## Ge vacancy near the interface of SiO2 on relaxed Si0.75Ge0.25(001), 7.9 Å into Si0.75Ge0.25 from interface no. 1, site having 1 Ge and 3 Si atoms as bonding partners
r2SCAN results
remark: one site in one model; shallow levels aren't counted
stable charge with the Fermi level at the VBM of Si0.75Ge0.25: 0.00 e
stable charge with the Fermi level at the CBM of Si0.75Ge0.25: -2 e

## Si vacancy near the pseudomorphic Si0.75Ge0.25/Si(001) interface, 3.4 Å deep in Si0.75Ge0.25, measured from interface 1, 4-fold coordinated by Si
HSE06 results
remark: one site in one model; shallow levels aren't counted; a nearby site is lower; a lower state of another sort isn't counted
stable charge with the Fermi level at the VBM of Si0.75Ge0.25: 0.00 e
stable charge with the Fermi level at the CBM of Si0.75Ge0.25: -2 e

## Si vacancy near the interface of HfO2/SiO2 on Si0.75Ge0.25(001) strained to Si, 7.3 Å into the Si0.75Ge0.25 from interface 1, the upper (001) face of Si0.75Ge0.25 against SiO2, at a site bonded to 2 Ge + 2 Si
HSE06 results
remark: one site in one model; shallow levels aren't counted; a charge may be bound only by the small cell
stable charge with the Fermi level at the VBM of Si0.75Ge0.25: 0.00 e
stable charge with the Fermi level at the CBM of Si0.75Ge0.25: -4 e